Simulation summary

crystal; space group; method; result
La3CoSi5; R32; revTPSS; "ρ 5.51 g/cm3; DOS at the Fermi level 0.59 per eV per atom"
Hf4AgHg2N2; P2/m; r²SCAN; "ρ 13.70 g/cm3; energy above the convex hull of competing phases 43 meV atom⁻¹; atomization energy per atom 5.23 eV/atom; DOS at the Fermi level 0.29 per eV per atom"